{"formula": "monoclinic InAl5Sb6", "sg": "Pm", "case": "+0.5% isotropic strain within the (001) plane", "xc": "PET-OMAD-S (machine-learned potential)", "strain energy per atom [meV per atom]": 0.552, "mean in-plane stress σ_∥ (positive = tensile) [GPa]": 0.565}
{"formula": "rhombohedral Kr", "sg": "R-3m", "xc": "HSE06+D3", "computed minimum direct band gap [eV]": 8.647, "total energy relative to the hexagonal close-packed (A3) phase [meV per atom]": -0.39, "lab value": "Kr (solid, Fm-3m): band gap = 11.7 eV"}
{"formula": "orthorhombic SrZnF4", "sg": "Cmcm", "xc": "PET-MAD-S 1.6 (machine-learned potential)", "E_form [eV/atom]": -3.39}
{"formula": "triclinic C18H12F4", "sg": "P-1", "case": "uniaxial strain ∥ [010]: -1%", "xc": "r2SCAN+D3(BJ)", "strain energy per atom [meV per atom]": -0.054, "longitudinal stress in uniaxial tension (+) or compression (−) [GPa]": 0.045}
{"formula": "tetragonal Fe2PtCoNi4", "sg": "P4/mmm", "xc": "mBEEF", "total magnetic moment per atom [Bohr magnetons per atom]": 1.40}
{"formula": "TaCuAgAl", "sg": "F-43m", "xc": "LDA", "E_form [eV/atom]": 0.18}
{"formula": "orthorhombic Mo3Co3Ru2", "sg": "Pmm2", "xc": "PBEsol", "atomic volume [Å^3/atom]": 13.2}
{"formula": "FeCo2Ni2Pt", "sg": "Amm2", "case": "Amm2 order with 71% unlike pairs", "xc": "r2SCAN", "electronic DOS in a window of about ±0.4 eV centered on the Fermi energy [states/eV per atom]": 0.671, "spin polarisation of the electronic states near the Fermi level [%]": -57.20, "largest single-site spin moment (m_max) [μB]": 3.098, "total-energy difference E − E(ordered Cm) [meV per atom]": -10.34}
{"formula": "orthorhombic Hf3Ir2PdGaAl2", "sg": "Amm2", "xc": "PBEsol", "atomic volume [Å^3/atom]": 16.8}
{"formula": "hexagonal Mn4GaC2As", "sg": "P-6m2", "case": "without spin polarization", "xc": "AM05", "electronic DOS in a window of about ±0.2 eV centered on the Fermi energy [states/eV per atom]": 1.181}
{"formula": "hexagonal Gd3Pt2AuIn3", "sg": "P-62m", "xc": "PBEsol", "minimum optical phonon frequency ω_min at the Γ point (imaginary modes negative) [cm^-1]": 69.09}
{"formula": "orthorhombic CoNiFeCu", "sg": "Pmm2", "case": "under biaxial strain of +3% in the (001) plane, other dimensions fixed", "xc": "PBEsol", "nearest-neighbor distance averaged over all atoms [Å]": 2.509, "shortest Cu nearest-neighbour distance [Å]": 2.505, "longest Cu bond length in the first coordination shell [Å]": 2.549}